Computed values

φ-AgIn2, r²SCAN geometry / HSE / v_F (Fermi-surface average): 14.4 ×10⁵ m/s
Pt5CdAs (space group P4/mmm), r2SCAN structure / r²SCAN / v_F (Fermi-surface average): 6.24 ×10⁵ m/s
YCuAl (space group P-62m, hexagonal), r²SCAN geometry / HSE / v_F (Fermi-surface average): 5.17 ×10⁵ m/s
ThCr2Si2-type SrCo2Si2, r²SCAN geometry / GGA-PBEsol / v_F (Fermi-surface average): 4.97 ×10⁵ m/s
CaPt5 (space group P6/mmm, hexagonal), r²SCAN geometry / GGA-PBEsol / v_F (Fermi-surface average): 5.89 ×10⁵ m/s
BaRu4Sb12 (space group Im-3, cubic), r²SCAN geometry / r²SCAN / v_F (Fermi-surface average): 3.14 ×10⁵ m/s
L10 CuAu (space group P4/mmm, tetragonal), r²SCAN geometry / LAK (remark: the lattice has imaginary phonons at 295 K in one or more functionals) / v_F (Fermi-surface average): 12.9 ×10⁵ m/s
Ca2Ni3Ge2 (space group Pmma, orthorhombic), r2SCAN-optimized geometry with lattice parameters b < c < a / r²SCAN / v_F (Fermi-surface average): 3.48 ×10⁵ m/s